ZnSe (space group F-43m), coherent twin boundary on (111), a rotation twin, under 2% tensile biaxial strain in the plane by HSE06 on r2SCAN geometries (remark: not checked against measurements) → planar fault energy 8.1 mJ/m²
Ru (space group P63/mmc), I2 stacking fault on (0001) by LDA on r2SCAN geometries (remark: not checked against measurements) → planar fault energy 672 mJ/m²
SiC (space group No. 186), (0001) 1SSF(4,2), 6H structure, Zhdanov numbers read going to the Si-terminated face, 2×10²⁰ conduction electrons per cubic centimetre by PBEsol on r2SCAN geometries (remark: not checked against measurements) → planar fault energy -8.9 mJ/m²
Pt (space group No. 225), coherent (111) twin boundary, εxx = εyy = −2%, with x and y in the plane by PBEsol on r2SCAN geometries (remark: not checked against measurements) → planar fault energy 114 mJ/m²